Calculated properties

CuSb3(PO4)6 (R3) by r2SCAN -> 11 component of the elastic stiffness tensor in Voigt notation 139 GPa, 12 component of the elastic stiffness tensor in Voigt notation 23.8 GPa, 13 component of the elastic stiffness tensor in Voigt notation 54.3 GPa, 33 component of the elastic stiffness tensor in Voigt notation 121 GPa, 44 component of the elastic stiffness tensor in Voigt notation 57.7 GPa, 14 component of the elastic stiffness tensor in Voigt notation -8.2 GPa